GaPd4Ba2Sb3 (P-4m2), V(Sb)[0] defect (4-fold site), calculated in a cell of 30 atoms; r²SCAN; mean outward shift of the defect site's first shell of neighbours 0.023 Å; largest shift of a host atom 0.131 Å
Hf3Nb3TiC7 (Cm), neutral C interstitial, 42-atom cell, from the pure elements; r²SCAN; formation energy 3.33 eV
SnAuSb2(110) (I-42d), 4.5 Å thick; r²SCAN; surface energy 0.46 J/m2
Cr31Sb (I-4m2); HISS; density of states within about 0.4 eV of the Fermi level 0.428 states/eV per atom
HgCa, (110) film, approximately 10 Å thick, with Mg on the outermost Hg sites; PBEsol; mean distance to the nearest neighbour 3.180 Å; height between the outermost atoms 8.350 Å; distance from a replaced site to the nearest atom of the rest of the film 3.237 Å
SnV2O6(11-20) (P-31m), 7.3 Å thick; r²SCAN; ionization potential 6.30 eV
Ga2BP3(010) (Cm), 16.3 Å thick; PBEsol; ionization potential 5.12 eV
Al5Ni2Pt2Rh(110) (P4/mmm), 6.2 Å thick; r²SCAN (remark: doubtful: the k-mesh, or the interpolation on it, may be too coarse); work function 4.88 eV
NbNi3 (P63/mmc), (0001) surface, 6.4 Å film; r²SCAN+rVV10; density of states within about 0.2 eV of the Fermi level 0.729 states/eV per atom
WZrMn2O8(100) (Cmmm), 9.7 Å thick; GAM (remark: not the ground state); magnetic moment 0.67 μB/atom
rhombohedral AlLaO3, substitutional vanadium impurity at the La site, 1 in every 8 substituted; PBEsol (remark: doubtful: the result may have an error that comes from the set-up or the analysis); mean distance from the doped site to its 12 nearest neighbours 2.536 Å
SnCd3K2P4(010) (Cm), 4.3 Å thick; optB88-vdW (remark: doubtful: it includes the strain energy of another functional's geometry); surface energy 0.54 J/m2
PtPd5 (C2/m); r²SCAN; density of states within about 0.2 eV of the Fermi level 2.014 states/eV per atom
Sn3GeSi10 (Cm), Ga(Si) defect (site 9 of 10), 1 in every 50 substituted; r²SCAN+SOC (remark: doubtful: it includes the strain energy of another functional's geometry); substitution energy -0.21 eV
rhombohedral BaTiO3 (R3m), Na substituting for Ba, 1 in 9; PBEsol; substitution energy 4.76 eV
stannite SnCdCu2S4 (I-42m), Ca(Cu) defect, 1 in every 8 substituted; MS-PBEl; computed widest gap near the Fermi level 0.578 eV; computed gap between filled and empty levels 0.000 eV [experiment: undoped SnCdCu2S4 (stannite, I-42m): band gap = 1.29 eV (direct)]
Ag2CoSc3(010) (Cmmm), 13.7 Å thick; HSE06; density of states within about 0.2 eV of the Fermi level 0.615 states/eV per atom
SrGaSi (I41md), Na substituting for Sr, 1 in 10; r²SCAN; substitution energy 1.68 eV
AuCoHf2(010) (P21/m), 8.3 Å thick; r²SCAN; density of states within about 0.2 eV of the Fermi level 0.748 states/eV per atom
SbSeO (C2); HSE06+D3(BJ) (remark: doubtful: it includes the strain energy of another functional's geometry); formation energy -0.69 eV/atom
AlIn2As2Sb (I-4m2); r²SCAN; computed widest gap near the Fermi level 0.459 eV; computed gap between filled and empty levels 0.459 eV
CoIn4 (Pm-3m); r²SCAN; density of states within about 0.4 eV of the Fermi level 0.442 states/eV per atom
AgPdPt2Sc4 (R-3m), Pt(Pd)[0] defect, calculated in a cell of 32 atoms; r²SCAN; density of states within about 0.4 eV of the Fermi level 0.637 states/eV per atom
Sn4Ge11Si (P3m1), V(Sn)[0] defect (site 4 of 4), calculated in a cell of 48 atoms; HISS (remark: doubtful: a label or description may not fit the structure that was computed); density of states within about 0.4 eV of the Fermi level 0.112 states/eV per atom